DFT results

LT-ZrMo2O8, +2% axial strain in the [010] direction; DFT-r2SCAN; ΔE vs. the undeformed cell: 0.879 meV per atom; uniaxial stress (+ tensile, − compressive): 0.747 GPa
Ba4N2HI (R-3m); DFT-PBEsol; G_Hill: 19.21 GPa; E_VRH: 49.28 GPa; C11: 66.95 GPa; C12: 26.69 GPa; C13: 22.65 GPa
Ti2Nb3N5 (P-6m2, hexagonal); DFT-PBEsol; C13: 119.2 GPa; C33: 781.5 GPa; C44: 159.3 GPa; highest spin moment of any atom: 0.194 μ_B; Poisson's ratio ν_H in the Hill approximation: 0.242; polycrystalline longitudinal sound velocity: 8.818 km s⁻¹
Mn7S3Te4 (Imm2, orthorhombic); BLYP (remark: not the ground state); magnetic moment per atom: 2.44 Bohr magnetons per atom
CaLi2S2 (P-3m1); rev-vdW-DF2; formation energy from the elements: -1.82 eV/atom
NiAuAg2 (R3m); PBEsol+DMFT; max. long-lived d moment (PM state): 0.452 μ_B; largest instantaneous d-shell magnetic moment: 1.021 μ_B; quasiparticle mass renormalisation: 2.543
Ca2SiF8 (C2/m, monoclinic); DFT-r2SCAN; conduction-band effective mass: 0.59 m₀
Ba2Al3GaTe8 (P-42m, tetragonal); DFT-PBEsol; formation energy from the elements: -0.83 eV/atom
HfS (I41md); MACE-MPA-0 (machine-learned potential); total-energy difference E − E_P-6m2: 53.70 meV per atom
ZnSc2Hf (P4/mmm, tetragonal); PET-MAD-S 1.6 (machine-learned potential); average volume per atom: 21.0 Å³/atom
Zr3CuAl3Si2 (P-62m); DFT-r2SCAN (remark: doubtful: the average over energy may be far from the value at the Fermi level itself, and can even change the other way); average DOS within approximately ±0.2 eV of the Fermi level: 0.321 states/eV per atom
Ni2AuGa (Fm-3m, cubic); DFT (LDA) (remark: without LO-TO splitting); maximum zone-center phonon frequency (no LO-TO splitting): 223 cm-1
MgYFe4 (F-43m, cubic); DFT-HSE06; average volume per atom: 16.8 Å³/atom
CdSn2As2 (R-3m, rhombohedral); DFT (LDA); lowest zone-center optical phonon frequency (negative if imaginary): 63.77 cm-1
GaAl2B2N5 (Cm); r²SCAN+D3(BJ); mean electronic dielectric constant ε_∞: 4.764; isotropically averaged refractive index n(λ → ∞): 2.183
Mo3Co2Ni (P-6m2, hexagonal); DFT (LDA) (remark: doubtful: it includes the strain energy of another functional's geometry); formation energy from the elements: 0.16 eV/atom